DFT results

HfZr₂Zn [P4/mmm] by linear response in PBEsol -> electron-phonon coupling λ 0.77
ordered Ta₀.₅Nb₀.₅B₂ [P6/mmm] by linear response in PBEsol -> electron-phonon coupling λ 0.75
Zr₂As₃Se [P4mm] by linear response in PBEsol -> electron-phonon coupling λ 0.30
RuCu₂Be₃ [P3̄m1] by linear response in PBEsol -> electron-phonon coupling λ 0.52
AlB₃ [R3̄m] by linear response in PBEsol -> electron-phonon coupling λ 0.67
CaAu₂ [I4/mmm] by linear response in PBEsol -> electron-phonon coupling λ 0.35
Li₂CuAl [R3̄m] by linear response in PBEsol -> electron-phonon coupling λ 0.34
ordered LiHg₀.₅Cd₀.₅ [Fm3̄m] by linear response in PBEsol -> electron-phonon coupling λ 0.52
AcNiSn2 [Cmcm] by linear response in PBEsol -> electron-phonon coupling λ 0.35
La2Th [P-3m1] by linear response in PBEsol -> electron-phonon coupling λ 1.68
SrTl [Pm-3m] by linear response in PBEsol -> electron-phonon coupling λ 0.63
ZrWRe [Imma] by linear response in PBEsol -> electron-phonon coupling λ 0.47
CoPdBe₂ [P4/mmm] by linear response in PBEsol -> electron-phonon coupling λ 0.13
HfTi₂N₃ [Immm] by linear response in PBEsol -> electron-phonon coupling λ 0.69
RbIrAs [P4/nmm] by linear response in PBEsol -> electron-phonon coupling λ 0.35
NaSn₂ [P6/mmm] by linear response in PBEsol -> electron-phonon coupling λ 0.69
PdTl₂ [I4/mcm] by linear response in PBEsol -> electron-phonon coupling λ 0.55
RaAgO₂ [P4/mmm] by linear response in PBEsol -> electron-phonon coupling λ 0.29
AuCu3-type YPd₃ by linear response in PBEsol -> electron-phonon coupling λ 0.20
Sr5Ga5Si3H2 [R3m] by linear response in PBEsol -> electron-phonon coupling λ 0.64
YZr₂As₃ [P3̄m1] by linear response in PBEsol -> electron-phonon coupling λ 0.42
Lu₂Hf₂TaAg₃ [P4/mmm] by linear response in PBEsol -> electron-phonon coupling λ 0.67
Pt₃PbP [P4mm] by linear response in PBEsol -> electron-phonon coupling λ 0.98
MoB₄ [R3̄m] by linear response in r²SCAN -> electron-phonon coupling λ 0.31